compound  symmetry  case  method  remark  result
gas-phase dissociative ionization e⁻ + Cu(acac)(N2) → Cu(acac)⁺ + N2 + 2 e⁻  -  acac: acetylacetonato  ωB97M-V//ωB97X-D3(BJ)  not checked against measurements; the double hybrid and the other functionals disagree  thermochemical threshold Eth(0 K) 8.38 eV
Si (silicon)  -  C_Si-Fᵢ, charge 0, spin 1/2, about Cs symmetry, nucleus: Si with 4 Si at 2.33 to 2.39 Å, 2.39 Å from the atom with the most spin, mean of 2 alike  r²SCAN on HSE06 geometries  this charge is never the stable one; probably depends on the cell's size  Voronoi spin population of the atom 0.041 electrons
bare copper(111)  -  reaction HfCp(NMe2)3 → C11H22HfN3* + H* (by C-H scission; HfCp(NMe2)3 = (cyclopentadienyl)tris(dimethylamido)hafnium) at a full inhibitor layer of methanethiol (bound by MeSH → CH3S* + ½ H2; 6.1 per nm²), 1.48 nm² cell  rev-vdW-DF2//r²SCAN+rVV10  not checked against measurements; the inhibitors move aside, over an unknown barrier  TS energy relative to separated reactants 1.59 eV; reaction barrier from the adsorbed state 2.22 eV; ETS(inhibited) − ETS(uninhibited), each at its best site 1.93 eV
a Ge dangling bond (backed by two Si and one Ge) near the interface of SiO2 on relaxed Si0.25Ge0.75(001)  -  0.9 Å into the Si0.25Ge0.75 from interface 1, Fermi level at the VBM of Si0.25Ge0.75, against H2 molecules  HISS  one site in one model; not checked against measurements  defect formation energy at charge +1, measured from the H-passivated configuration of the site 1.42 eV; defect formation energy at charge 0, measured from the H-passivated configuration of the site 1.06 eV; defect formation energy at charge -1, measured from the H-passivated configuration of the site 1.56 eV
gaseous Ru(CO)2(NMe3)  -  name: dicarbonyl(trimethylamine)ruthenium  ωB97M-V//ωB97X-D3(BJ)  not checked against measurements  IE_ad (rearranged cation structure) 6.07 eV
gas-phase dipolar dissociation e⁻ + C(OH) → C⁺ + OH⁻ + e⁻  -  -  r²SCAN-D4//ωB97X-D3(BJ)  not checked against measurements  thermochemical threshold Eth(0 K) 15.61 eV
shorted thin-film capacitor of wurtzite-structured Zn₀.₆₇Mg₀.₃₃O(0001) with N-terminated TiN(111) as top and bottom electrodes  -  8 cation planes thick, ordered alloy with zigzag chains of the rarer cation, rock-salt TiN strained to fit the film, abrupt single-domain model, at the interface that the polarization points toward  r²SCAN+rVV10  not checked against measurements; the electrode is strained by up to 6.1%; an electrode reconstructed  2D density of Zn(film)···Ti(electrode) close contacts 11.0 per nm²; length of the shortest contact between zinc in the film and titanium in the electrode 2.98 angstrom; average Zn–Ti contact length (Zn in the film, Ti in the electrode) 3.20 angstrom; 2D density of Mg(film)···Ti(electrode) close contacts 11.0 per nm²; length of the shortest contact between magnesium in the film and titanium in the electrode 3.05 angstrom; average Mg–Ti contact length (Mg in the film, Ti in the electrode) 3.27 angstrom
freestanding (100)-oriented film of rocksalt ZnO (Fm-3m, 8 cation layers thick)  -  bare  LDA on r²SCAN+rVV10 geometries  not checked against measurements  surface energy γ (mean of both faces) 1.0 J m-2; total energy with respect to the bulk wurtzite structure (space group P63mc) 353.6 meV per cation; energy of the crystal that it was cut from relative to the bulk wurtzite (P63mc) phase 216.6 meV per cation; absolute value of the vacuum-level discontinuity across the film 0.00 eV
monoclinic HfO2  P21/c  Mg on Hf's site, net spin 1 μB at charge -1 and 0 μB at charge -2  r2SCAN meta-GGA  one charge is never the lowest (negative U); from an extrapolated curve; such values missed their lab check  energy released on relaxing charge state -1 from the equilibrium geometry of charge state -2 to its own 0.56 eV; Huang–Rhys factor for lattice relaxation after the charge-state change -2 → -1, evaluated in charge state -1 16
CuAl₂ (copper dialuminide)  #140  freestanding (101) thin film (t = 0.37 nm), 6 atomic layers, both faces Al-terminated and cut 0.34 Å above the next Cu layer  RPBE on rescaled r²SCAN geometries  this method missed its lab check on elements' work functions  work function 4.34 eV
rutile SnO2  P42/mnm  Nb on Sn's site, charge +1  r2SCAN meta-GGA  -  average net Bader charge of 6 oxygen atoms at a distance of 2.0 Å from the defect centre -1.25 e; average net Bader charge of 2 tin atoms at a distance of 3.2 Å from the defect centre 2.58 e; average net Bader charge of 4 oxygen atoms at a distance of 3.6 Å from the defect centre -1.28 e; average net Bader charge of 3 tin atoms at a distance of 3.7 Å from the defect centre 2.58 e
antipolar Pbca Hf₀.₅Zr₀.₅O₂ with cation-site fractions of 12.5% W and 6.25% compensating vacancies  -  stress-free, one quasi-random Zr14Hf12W4O64 cell  r²SCAN+rVV10  -  ECN of W 5.9; mean interatomic distance from W to its bonded neighbors 1.951 angstrom; ECN of Hf 6.6; mean interatomic distance from Hf to its bonded neighbors 2.124 angstrom; ECN of Zr 6.6; mean interatomic distance from Zr to its bonded neighbors 2.138 angstrom
MgO  Fm-3m  La on Mg's site  r2SCAN meta-GGA  this charge state isn't settled  dNN(La–O) at q = 0 2.31 angstrom; off-centre displacement of the La atom at charge 0 0.07 angstrom
SiO₂/Si(001) interface (model 2)  -  Si dangling bond (backed by three Si, a centre of the Pb family) near the interface, 1.2 Å into the Si from interface 2, total charge 0, reaction: Si-H + H2O → Si-OH + H2  r²SCAN+rVV10 + transition-state theory with a kT/h prefactor  one path at one site in one model; a route with other bond changes is lower; not checked against measurements  order of magnitude, log10(k/s⁻¹), of the forward rate with zero-point vibrational energy correction at 125 °C -8.0; order of magnitude, log10(k/s⁻¹), of the forward rate with zero-point vibrational energy correction at 400 °C 0.8; log10 k_−1 (k_−1 in s⁻¹, reverse step, ZPE-corrected) at 125 °C -13.6; log10 k_−1 (k_−1 in s⁻¹, reverse step, ZPE-corrected) at 400 °C -2.5
cyclopentadiene/Ru(101̄1) adsorption system  -  -  RPBE//rev-vdW-DF2  the same calculation in rev-vdW-DF2 missed its lab check; some starts fell apart, so it may be short-lived  chemisorption or physisorption energy (negative if bound) -1.08 eV; formation energy ΔEf with respect to gaseous CH₄ and H₂ 5.42 eV
(112) slab of tetragonal MoSi₂ with one Mg atom substituted at the Mo site 3.1 Å below its Si-terminated surface  -  -  rev-vdW-DF2  this method missed its lab check on pure metals; a host atom moved far off its site  energy to replace one molybdenum atom with magnesium using the elemental solids as reservoirs 2.53 eV; energy of the impurity at this site relative to the same kind of site 5.0 Å deep (negative means more stable here) -0.31 eV